formula, symmetry, functional, remark, net magnetic moment [μB/atom]
Pd6NiAg3Se8, "P1, no. 1", r²SCAN, the magnetic order is undecided, 0.08
Nb5Si2, P4/mbm, r²SCAN, -, 0.00